Q: What does r²SCAN+rVV10 give for PdCrTe6 (P-1)?
A: The mean Bader basin volume (Pd) is 18.7 Å³, the mean Bader basin volume (Cr) is 11.9 Å³ and the mean Bader basin volume (Te) is 30.8 Å³.

Task: estimate the r²SCAN+rVV10 result for C$_{12}$H$_{15}$BN$_2$ (P2$_1$/m).
Answer: energy above hull 222 meV/atom, cohesive energy 4.83 eV/atom and density 1.24 g/cm³

Task: estimate the r²SCAN+rVV10 result for Ag$_3$Tb$_2$CsSe$_5$ (Cmcm).
Answer: bulk over shear modulus 2.10, longitudinal sound speed 3.44 km/s, transverse sound speed 1.86 km/s, mean sound speed 2.07 km/s, Debye temperature 208 K and minimum lattice thermal conductivity 0.45 W/(m K)

Task: estimate the r²SCAN+rVV10 result for ScSeCl (P42/mmc).
Answer: hole mass (in the ab plane) 0.80 m_e and hole mass (along c) 1.4 m_e

Q: What does r²SCAN give for Ba2AgAu7 (P-4m2)?
A: The energy of formation is -0.49 eV/atom.

Task: estimate the r²SCAN result for Zr8MnGa2 (Immm).
Answer: resistivity times mean free path along worst axis 37.6 ×10⁻¹⁶ Ω m²

Q: What does r²SCAN give for Rb2Mg(SeO3)2 (R-3m)?
A: The electron density of states mass is 8.5 m_e, the effective density of conduction states at 300 K is 6.3e+20 per cm³, the distance to the next conduction band is 0.26 eV, the hole mass is 5.8 m_e, the hole density of states mass is 15 m_e and the effective density of valence states at 300 K is 1.4e+21 per cm³.

Task: estimate the r²SCAN+rVV10 result for C$_6$H$_{14}$ClGdN$_{10}$O$_7$ (P$\bar{1}$).
Answer: electron density of states mass 13 m_e, effective density of conduction states at 300 K 1.2e+21 per cm³, distance to the next conduction band of its spin 0.01 eV, distance to the conduction bottom of the other spin 0.17 eV, hole mass 21 m_e and hole density of states mass 10 m_e

Q: What does r²SCAN give for Ca2AuGa (Amm2)?
A: The energy of formation is -0.65 eV/atom.

Task: estimate the r²SCAN+rVV10 result for Cd4Te3Se (P-43m).
Answer: gap slope with pressure 54.6 meV/GPa, calculated gap slope with log volume -2.47 eV, calculated least direct gap slope with log volume -2.47 eV and hydrostatic bulk modulus 45.2 GPa

Task: estimate the r²SCAN+rVV10 result for C$_8$H$_9$F$_8$N$_4$NiP (C2/c).
Answer: largest spin moment within a sphere 1.66 μB and best other order less best altermagnet -3.0 meV per magnetic atom

Task: estimate the r²SCAN+rVV10 result for In$_2$Te$_2$Se (I4$_1$md).
Answer: mean Bader charge (In) 0.91 e, mean Bader charge (Te) -0.53 e and mean Bader charge (Se) -0.75 e

Task: estimate the r²SCAN result for LaZn2GaGe (P4/nmm).
Answer: plasma frequency 3.30 eV, rms Fermi velocity 7.19 ×10⁵ m/s, resistivity times mean free path 36.3 ×10⁻¹⁶ Ω m², lowest plasma frequency 1.90 eV, highest plasma frequency 3.81 eV and resistivity times mean free path along best axis 29.3 ×10⁻¹⁶ Ω m²

Task: estimate the r²SCAN+rVV10 shifted to the HSE06 gap result for C$_{16}$H$_{28}$N$_2$NiO$_8$ (P$\bar{1}$).
Answer: refractive index at long wavelengths 1.60, electronic permittivity 2.56, refractive index at 589 nm 1.61, birefringence at long wavelengths 0.071, birefringence at 589 nm 0.075 and Abbe number 73

Task: estimate the r²SCAN+rVV10 result for Rb3LiU2Se6 (C2/m).
Answer: electrons per atom (filled shells, Rb 4p) 6.0, band centre from the Fermi level (filled shells, Rb 4p) -11.72 eV, electrons per atom (filled shells, U 6d) 2.4, electrons per atom (filled shells, U 5f) 2.9, band centre from the Fermi level (filled shells, U 5f) -1.05 eV and electrons per atom (filled shells, Se 4p) 4.7

Task: estimate the r²SCAN result for In$_2$IrMg (Cmcm) (remark: metallic, and in good metals electrons carry most of the heat).
Answer: bulk over shear modulus 3.21, longitudinal sound speed 3.79 km/s, transverse sound speed 1.78 km/s, mean sound speed 2.00 km/s, Debye temperature 219 K and minimum lattice thermal conductivity 0.55 W/(m K)

Task: estimate the r²SCAN result for IrCrTaTi (F$\bar{4}$3m).
Answer: plasma frequency 2.97 eV, rms Fermi velocity 4.65 ×10⁵ m/s and resistivity times mean free path 28.2 ×10⁻¹⁶ Ω m²

Q: What does r²SCAN give for SnZrCa$_2$N$_4$ (P2/m)?
A: The calculated band gap is 1.47 eV.

Task: estimate the r²SCAN result for ZrLiSe$_2$ (P$\bar{3}$m1).
Answer: interband ε2 (3 eV) 2.9 and interband ε2 (5 eV) 10

Task: estimate the r²SCAN shifted to the HSE06 gap result for In$_2$SiO$_5$ (Pnnm).
Answer: refractive index at long wavelengths 1.72, electronic permittivity 2.97, refractive index at 589 nm 1.75, birefringence at long wavelengths 0.023, birefringence at 589 nm 0.023 and Abbe number 39

Task: estimate the r²SCAN result for LaGdO2Cl2 (P4mm).
Answer: electrons per atom (filled shells, La 5d) 1.2, band centre from the valence band top (filled shells, La 5d) -2.04 eV, electrons per atom (filled shells, La 4f) 0.2, band centre from the valence band top (filled shells, La 4f) -1.06 eV, electrons per atom (filled shells, Gd 5d) 1.2 and band centre from the valence band top (filled shells, Gd 5d) -1.95 eV

Q: What does r²SCAN give for Ga$_4$La$_3$Si$_2$ (C2/m)?
A: The mean Bader charge (La) is 1.40 e, the mean Bader charge (Ga) is -0.60 e and the mean Bader charge (Si) is -0.91 e.

Task: estimate the r²SCAN result for Ga$_2$Sr$_3$Si$_2$ (Immm).
Answer: reflectance (450 nm) 44 %, reflectance (550 nm) 43 %, reflectance (633 nm) 40 % and reflectance (650 nm) 40 %

Task: estimate the r²SCAN+rVV10 result for C$_2$H$_{12}$FFeN$_6$O$_8$S$_2$ (C2/c).
Answer: energy of formation -0.90 eV/atom